{"compound": "IrGa2", "space_group": "Cmcm", "system": "electrons", "method": "r2SCAN + spin-orbit coupling", "remark": "The undoped crystal's own electrons and holes change the coefficient by 10 μV/K or more up to 10²¹ per cm³ at 300 K, up to 10²¹ at 600 K and up to 10²¹ at 900 K, and the second set's often at heavier doping and lower temperature too. Those values, of which some even have their sign reversed, hang on the overlap, and on giving electrons and holes the same relaxation time. HSE06 gives these bands no gap", "Seebeck coefficient at 600 K (doping 1e+18 per cm³) [μV/K]": 2, "Seebeck coefficient at 600 K (doping 1e+19 per cm³) [μV/K]": 2, "Seebeck coefficient at 600 K (doping 1e+20 per cm³) [μV/K]": 3, "Seebeck coefficient at 600 K (doping 1e+21 per cm³) [μV/K]": 6}
{"compound": "NaSbF4", "space_group": "P21/c", "method": "r2SCAN+rVV10", "remark": "without LO-TO splitting", "highest zone-center phonon [cm⁻¹]": 572}
{"compound": "Ga2GeO4", "space_group": "Ama2", "system": "positive charge carriers (holes)", "method": "r2SCAN + spin-orbit coupling", "Seebeck coefficient at 300 K (doping 1e+18 per cm³) [μV/K]": 706, "Seebeck coefficient at 300 K (doping 1e+19 per cm³) [μV/K]": 508, "Seebeck coefficient at 300 K (doping 1e+20 per cm³) [μV/K]": 312, "Seebeck coefficient at 300 K (doping 1e+21 per cm³) [μV/K]": 131}
{"compound": "IrIn2", "space_group": "Fddd", "method": "PBEsol + spin-orbit coupling", "resistivity rise at 300 K [% per K]": 0.34, "resistivity at 77 K [μΩ cm]": 11, "resistivity of 8nm wire along best of three axes at 300 K [μΩ cm]": 53, "current weighted mean free path at 300 K [nm]": 3.3, "Drude lifetime at 300 K [fs]": 6.5, "electronic thermal conductivity by Wiedemann Franz at 300 K [W/(m K)]": 14}
{"compound": "Cs2CuF4", "space_group": "Cmce", "method": "r2SCAN meta-GGA", "mean on site force constant (Cs) [N/m]": 43, "mean on site force constant (Cu) [N/m]": 244, "mean on site force constant (F) [N/m]": 80}
{"compound": "Y2MgGe2", "space_group": "P4/mbm", "method": "r2SCAN meta-GGA", "plasma energy (a) [eV]": 2.3, "plasma energy (c) [eV]": 3.3}
{"compound": "Ba3NiSn2O9", "space_group": "P-3m1", "system": "at 600 K", "method": "r2SCAN+U", "lattice thermal conductivity [W/(m K)]": 2.0, "isotopically pure lattice thermal conductivity [W/(m K)]": 2.0, "lattice thermal conductivity in 100 nm grains [W/(m K)]": 1.8, "lattice thermal diffusivity [mm²/s]": 0.68, "isochoric heat capacity [MJ/(m³ K)]": 2.93, "heat capacity weighted anharmonic linewidth percent of frequency": 7.2}
{"compound": "WTe2", "space_group": "P-6m2", "system": "positive charge carriers (holes)", "method": "r2SCAN + spin-orbit coupling", "remark": "The undoped crystal's own electrons and holes change the coefficient by 10 μV/K or more up to 10¹⁹ per cm³ at 900 K, and the second set's often at heavier doping and lower temperature too. Those values hang on the gap, and on giving electrons and holes the same relaxation time. r2SCAN usually makes a gap too narrow", "Seebeck coefficient at 600 K (doping 1e+18 per cm³) [μV/K]": 554, "Seebeck coefficient at 600 K (doping 1e+19 per cm³) [μV/K]": 364, "Seebeck coefficient at 600 K (doping 1e+20 per cm³) [μV/K]": 183, "Seebeck coefficient at 600 K (doping 1e+21 per cm³) [μV/K]": 64}
{"compound": "MgTeO4", "space_group": "P2_1/c", "system": "at T = 600 K", "method": "r2SCAN meta-GGA", "frequency below which heat is carried (50%) [cm-1]": 101, "frequency below which heat is carried (90%) [cm-1]": 246}
{"compound": "ZrPtSi", "space_group": "Pnma", "method": "r2SCAN meta-GGA", "rms displacement along one axis at 0 K (Zr) [Å]": 0.033, "rms displacement along one axis at 0 K (Pt) [Å]": 0.029, "rms displacement along one axis at 0 K (Si) [Å]": 0.045}
{"compound": "HgSnS", "space_group": "P3m1", "method": "HSE06 + spin-orbit coupling", "undoped Seebeck coefficient (300 K) [μV/K]": -154, "undoped Seebeck coefficient (600 K) [μV/K]": -106, "undoped Seebeck coefficient (900 K) [μV/K]": -88}
{"compound": "K3MnCrO8", "space_group": "R3m", "system": "holes", "method": "r2SCAN + spin-orbit coupling", "remark": "The undoped crystal's own electrons and holes change the coefficient by 10 μV/K or more up to 10¹⁹ per cm³ at 900 K, and the second set's often at heavier doping and lower temperature too. Those values hang on the gap, and on giving electrons and holes the same relaxation time. r2SCAN usually makes a gap too narrow. HSE06 gives these bands a gap of 2.05 eV", "Seebeck coefficient at 900 K (doping 1e+18 per cm³) [μV/K]": 507, "Seebeck coefficient at 900 K (doping 1e+19 per cm³) [μV/K]": 581, "Seebeck coefficient at 900 K (doping 1e+20 per cm³) [μV/K]": 448, "Seebeck coefficient at 900 K (doping 1e+21 per cm³) [μV/K]": 254}
{"compound": "BaBiBS4", "space_group": "C2/m", "system": "electrons", "method": "HSE06 + spin-orbit coupling", "Seebeck coefficient at 600 K (doping 1e+18 per cm³) [μV/K]": -702, "Seebeck coefficient at 600 K (doping 1e+19 per cm³) [μV/K]": -503, "Seebeck coefficient at 600 K (doping 1e+20 per cm³) [μV/K]": -305, "Seebeck coefficient at 600 K (doping 1e+21 per cm³) [μV/K]": -116}
{"compound": "AlWO4", "space_group": "C2/m", "method": "r2SCAN+U", "highest phonon frequency [cm-1]": 912, "highest longitudinal phonon frequency at gamma [cm-1]": 900, "mean phonon frequency [cm-1]": 445, "Debye temperature of the mean phonon frequency [K]": 854, "widest phonon gap [cm-1]": 0, "zero point energy [meV/atom]": 82.8}
{"compound": "Ca2ScTaO6", "space_group": "P2_1/m", "system": "at T = 600 K", "method": "r2SCAN meta-GGA", "lattice thermal conductivity (a) [W/(m K)]": 2.3, "lattice thermal conductivity (b) [W/(m K)]": 2.8, "lattice thermal conductivity (c) [W/(m K)]": 2.2}
{"compound": "NaH3Se2O6", "space_group": "P21/c", "method": "HSE06 hybrid DFT", "electronic permittivity": 2.71, "refractive index": 1.65, "birefringence": 0.052, "reflectance below the gap": 0.059, "electronic polarisability [Å³ per formula unit]": 12.4}
{"compound": "KLi6BiO6", "space_group": "R-3m", "system": "electrons", "method": "r2SCAN + spin-orbit coupling", "highest power factor over relaxation time (300 K) [×10¹⁰ W/(m K² s)]": 3.0, "highest power factor over relaxation time (600 K) [×10¹⁰ W/(m K² s)]": 7.9, "highest power factor over relaxation time (900 K) [×10¹⁰ W/(m K² s)]": 13}
{"compound": "Sr2BiInO6", "space_group": "P2_1/c", "system": "at T = 300 K", "method": "r2SCAN meta-GGA", "frequency below which heat is carried in 100 nm grains (50%) [cm-1]": 64, "frequency below which heat is carried in 100 nm grains (90%) [cm-1]": 265}
{"compound": "CaYAl3O7", "space_group": "P2_1", "method": "r2SCAN meta-GGA", "remark": "signs depend on the cell's orientation", "piezoelectric stress coefficient (e14) [C/m²]": 0.01, "piezoelectric stress coefficient (e16) [C/m²]": 0.14, "piezoelectric stress coefficient (e21) [C/m²]": -0.07, "piezoelectric stress coefficient (e22) [C/m²]": -0.16, "piezoelectric stress coefficient (e23) [C/m²]": -0.30, "piezoelectric stress coefficient (e25) [C/m²]": 0.37}
{"compound": "cubic Na3Sb", "method": "HSE06 + spin-orbit coupling", "undoped Seebeck coefficient (600 K) [μV/K]": -618, "undoped Seebeck coefficient (900 K) [μV/K]": -416}
{"compound": "Cd4BeS5", "space_group": "I-4", "method": "r2SCAN meta-GGA", "percent change of axes for 1 percent of volume (a)": 0.35, "percent change of axes for 1 percent of volume (c)": 0.30}
{"compound": "BiNi2InO6", "space_group": "R3", "system": "at T = 300 K", "method": "r2SCAN+U", "frequency below which heat is carried (50%) [cm-1]": 57, "frequency below which heat is carried (90%) [cm-1]": 108}
{"compound": "NiIn2", "space_group": "Fm-3m", "method": "r2SCAN meta-GGA", "plasma energy [eV]": 7.8, "root mean square Fermi speed [×10⁶ m/s]": 1.02, "coupling weighted logarithmic mean phonon energy [meV]": 14, "coupling weighted root mean square phonon energy [meV]": 16, "lambda times mean square phonon energy [meV²]": 65, "phonon energy below which half of lambda lies [meV]": 14}
{"compound": "BaGa2SiS6", "space_group": "P1", "system": "electrons as charge carriers", "method": "HSE06 + spin-orbit coupling", "Seebeck coefficient at 900 K (doping 1e+18 per cm³) [μV/K]": -588, "Seebeck coefficient at 900 K (doping 1e+19 per cm³) [μV/K]": -392, "Seebeck coefficient at 900 K (doping 1e+20 per cm³) [μV/K]": -215, "Seebeck coefficient at 900 K (doping 1e+21 per cm³) [μV/K]": -100}
{"compound": "Pd3P2S8", "space_group": "P-3m1", "system": "positive charge carriers (holes)", "method": "r2SCAN + spin-orbit coupling", "Seebeck coefficient at 900 K (doping 1e+18 per cm³) [μV/K]": 753, "Seebeck coefficient at 900 K (doping 1e+19 per cm³) [μV/K]": 556, "Seebeck coefficient at 900 K (doping 1e+20 per cm³) [μV/K]": 360, "Seebeck coefficient at 900 K (doping 1e+21 per cm³) [μV/K]": 177}
{"compound": "MgFe2SnO6", "space_group": "R3", "system": "at T = 300 K", "method": "r2SCAN+U", "cubic forces at classical thermal displacements percent of harmonic": 14, "four phonon percent of heat carrying phonons scattering": 3, "tunnelling percent of conductivity": 3}
{"compound": "ThRh2", "space_group": "P63/mmc", "method": "HSE06 + spin-orbit coupling", "undoped Seebeck coefficient (300 K) [μV/K]": 1, "undoped Seebeck coefficient (600 K) [μV/K]": 9, "undoped Seebeck coefficient (900 K) [μV/K]": 12}
{"compound": "CoFeCrO4", "space_group": "Imma", "system": "at 600 K", "method": "r2SCAN+U", "lattice thermal conductivity within one 100 nm grain (a) [W/(m K)]": 6.8, "lattice thermal conductivity within one 100 nm grain (b) [W/(m K)]": 8.9, "lattice thermal conductivity within one 100 nm grain (c) [W/(m K)]": 6.8}
{"compound": "D022 NbPd3", "space_group": "I4/mmm", "method": "r2SCAN meta-GGA", "remark": "without LO-TO splitting", "highest zone-center phonon [cm⁻¹]": 207}
{"compound": "double perovskite Ba2CaTeO6", "system": "at T = 300 K", "method": "r2SCAN meta-GGA", "frequency below which heat is carried (50%) [cm-1]": 79, "frequency below which heat is carried (90%) [cm-1]": 264}
{"compound": "Sr2AuN", "space_group": "R-3m", "method": "r2SCAN meta-GGA", "mean phonon frequency (Sr) [cm-1]": 128, "mean phonon frequency (Au) [cm-1]": 43, "mean phonon frequency (N) [cm-1]": 311}
{"compound": "InGaN2", "space_group": "Pmc2_1", "system": "positive charge carriers (holes)", "method": "PBEsol on HSE06 bands + spin-orbit coupling", "drift mobility at 300 K (a) [cm²/(V s)]": 200, "drift mobility at 300 K (b) [cm²/(V s)]": 52, "drift mobility at 300 K (c) [cm²/(V s)]": 43}